Simulation summary

crystal  system  theory  remark  result
hcp Ru (112̄4)[11̄00] symmetrical tilt grain boundary containing P  interstitial solute, N/A = 3.1 nm⁻²  r2SCAN + Landauer transport  this method missed its lab check on pure metals' clean boundaries; may not be converged  solute contribution to the specific grain boundary resistance -0.102 fΩ m²; resistance-area product 0.641 fΩ m²; mean probability of electron backscattering at the interface 53.0 %; Landauer–Büttiker conductance per unit area 0.8274 ×10¹⁵ S/m²
SiF₂ on the Si/Ti-terminated C54 TiSi₂(131) surface (a < b < c setting)  -  detailed balance with unit sticking on optB88-vdW//rev-vdW-DF2  the same calculation in rev-vdW-DF2 missed its lab check on binding energies  log10 of the rate constant for desorption in s⁻¹ at 200 °C -7.9; log10 of the rate constant for desorption in s⁻¹ at 300 °C -3.6; log10 of the rate constant for desorption in s⁻¹ at 400 °C -0.6
V_O defect in amorphous In-Ga-Zn oxide, In/Ga/Zn = 1/3/2  sample #7, 168 atoms  HSE06 (relaxed in HSE06) + transition-state theory with r2SCAN prefactors  a learned potential made the glass; not checked against measurements; the highest saddle's energy is only estimated  base-10 logarithm of the defect diffusivity in cm²/s at 100 °C in the +2 charge state -19.2; base-10 logarithm of the defect diffusivity in cm²/s at 200 °C in the +2 charge state -15.4; base-10 logarithm of the defect diffusivity in cm²/s at 300 °C in the +2 charge state -13.0; base-10 logarithm of the defect diffusivity in cm²/s at 400 °C in the +2 charge state -11.2
Al(Me-amd)I adsorbed on Al/Rh-terminated RhAl(110)  Me-amd: N,N'-dimethylacetamidinate  optB88-vdW//rev-vdW-DF2  the same calculation in rev-vdW-DF2 missed its lab check; a pose with a barely broken bond is lower; some starts fell apart, so it may be short-lived  energy of formation from Al(s), CH₄(g), NH₃(g), HI(g) and H₂(g) -0.28 eV
gas-phase reaction Ca(allyl)2 → Ca(allyl) + allyl  -  PBE0-D3(BJ)  -  d_min(Ca-C) to the leaving ligand in the reactant 2.535 Å; max. Ca-C bond length, leaving ligand in reactant 2.559 Å; total WMBO to the leaving ligand 0.40; atoms-in-molecules (AIM) charge on the leaving ligand in the reactant -0.75 e; non-ZPE-corrected dissociation energy to fragments in their unrelaxed geometries 269 kJ mol⁻¹
fluorinated bixbyite In2O3(111), with 3.4 F per nm²  reaction In* + 3 F* + CH4(g) → In vacancy + InF2(CH3)(g) + HF(g) at a top In atom (originally bonded to 3 O and 3 F), 1.78 nm² cell  RPBE//r2SCAN+rVV10  r2SCAN+rVV10 missed its lab check on which materials etch  ΔE_overall per atom removed 4.27 eV
gas-phase ion-pair formation e⁻ + BH(NMe3) → B(NMe3)⁺ + H⁻ + e⁻  -  PBE0-D3(BJ)//ωB97X-D3(BJ)  not checked against measurements; a ground state's spin is unsure  Eth (thermochemical, 0 K) 8.22 eV
(001)-(2×1) surface of Si, clean away from the reaction site  reaction SiH2Cl* → SiH2* + Cl* (decomposition of an adsorbed fragment; the group's Cl moves to a surface Si atom that is three or more bonds from its site, and its Si atom bonds to a surface Si atom that is two bonds from its site) at the two atoms of one dimer (Si-SiH2Cl and Ge-Cl), in-plane supercell area 2.36 nm²  HSE06-D3(BJ)//r2SCAN+rVV10  not checked against measurements  reaction energy to the product, at the best site found -0.77 eV
isolated neutral Li–Mn atom pair  lowest electronic state found, interaction energy divided by the bare nuclear Coulomb repulsion  scalar-relativistic r2SCAN  not checked against measurements  screening function at an interatomic distance of 0.07 Å 0.611; screening function at an interatomic distance of 0.1 Å 0.515; screening function at an interatomic distance of 0.125 Å 0.453; screening function at an interatomic distance of 0.15 Å 0.402; screening function at an interatomic distance of 0.2 Å 0.318; screening function at an interatomic distance of 0.25 Å 0.249
zinc-blende AlP  point defect Sn_Al, charge state +1  DFT-HSE06  -  on-site IFC of Sn (isotropic) 13.1 eV/Å²
transition state of the gas-phase reaction Ru(C2H5)Cp(CO)2 + Si(NH2)4 → Ru(NH2)Cp(CO)2 + Si(NH2)3(CH2CH3)  singlet path; second reactant: a molecular model of an amino group; surface modeled: silicon nitride  ωB97X-D3(BJ)  another of the model's groups binds in the highest saddle, which may lie too low  Ru-C distance (breaking bond) 2.70 Å; Mayer bond order of the scissile ruthenium–carbon bond 0.18; Si-N distance (breaking bond) 1.80 Å; Mayer bond order of the scissile silicon–nitrogen bond 0.90; Ru···N separation in the nascent bond 2.13 Å; MBO(Ru···N) for the bond being formed 0.47
gaseous InMe2(Me-amd)  Me-amd: N,N'-dimethylacetamidinato  PBE0-D3(BJ)  -  In-C bond length (central atom to ligand) 2.154 Å; shortest In–N bond distance between the central atom and a ligand 2.226 Å; largest In-N separation between central In and a ligand N 2.229 Å; intrinsic atomic orbital partial charge on the central indium 1.01 e; q_Bader(In), central atom 1.41 e